Calculated properties

Cu5SnSi (P4/mmm) by HSE06 hybrid DFT → volume 14.3 Å³ per atom
ZnSbSe2S (P-1) by r2SCAN+D4 → volume 24.5 Å³ per atom